Simulation summary

We ran HSE06 on a neutral Mn-on-In antisite in Mn2InTaO6 (R3) (40-atom cell) (remark: doubtful) and found that its theoretical largest energy gap near the Fermi level is 2.036 eV.
We ran SG4 on neutral Pd on the Sn site in Pd2AgSn (#123) (simulation box of 32 atoms) and found that its electronic density of states near the Fermi level (within about 0.4 eV) is 0.389 states/eV per atom.
We ran r2SCAN+D3(BJ)-ATM on a neutral missing Ir atom (site 1 of 3) in La4Ir3Cu (#25) (simulation box of 32 atoms) and found that its electronic density of states near the Fermi level (within about 0.4 eV) is 0.610 states/eV per atom.
When a (10-11) surface slab of Ba2Sr7 (approx. thickness: 10 Å, orientation: {811} (parent cubic basis)) is calculated with PBEsol, the electronic density of states near the Fermi level (within about 0.2 eV) is 1.458 states/eV per atom.
We ran r2SCAN+rVV10 on a neutral Ru interstitial in SrRuP (P4/nmm) (24-atom cell) and found that its electronic density of states near the Fermi level (within about 0.4 eV) is 0.501 states/eV per atom.
When a Hf2Ti2N3(001) slab (#12) (15.2 Å thin film) is calculated with SevenNet-0 (machine-learned potential), the surface energy σ is 1.5 J/m².
We ran optB88-vdW on As substituting for Si (5-fold site) in SrPdSi3 (#107) (1-in-27 replacement) (remark: doubtful: it includes the strain energy of another functional's geometry) and found that its substitution energy E_sub is -0.2 eV.
When MoCo2Al (#225) is calculated with PBEsol, the lowest zone-center optical phonon frequency (negative if imaginary) is 202.2 cm⁻¹.
When ordered PtS0.75Se1.25 (#8) is calculated with HISS, the theoretical band gap is 0.7 eV.
We ran HSE06+D3(BJ) on HfTeHI (#160) and found that its theoretical band gap is 2.0 eV.
When a neutral Zn vacancy (next to 2 Zn) in Sr3Zn3Al (P-1) (28-atom cell) is calculated with r2SCAN+D4, the electronic density of states near the Fermi level (within about 0.4 eV) is 0.661 states/eV per atom.
We ran SOGGA on a TiVO4(010) slab (#44) (5.6 Å thin film) and found that its theoretical band gap is 0.0 eV.
We ran OFR2 on Sn substituting for Al in Nb6PtAl (#200) (1-in-4 replacement) and found that its electronic density of states near the Fermi level (within about 0.4 eV) is 1.149 states/eV per atom.
We ran SevenNet-l3i5 (machine-learned potential) on Sc substituting for Ta in TaSi2 (P3212) (1 in 9) and found that its substitution energy E_sub is -0.1 eV.
We ran r²SCAN on Nb10Ga3Sn3 (#1) and found that its cell length a is 5.128 Å, its cell length b is 7.898 Å and its cell length c is 7.934 Å.
We ran r2SCAN+SOC on Rh substituting for vanadium in D022 VAl3 (1-in-9 replacement) (remark: doubtful: it includes the strain energy of another functional's geometry) and found that its substitution energy E_sub is -0.4 eV.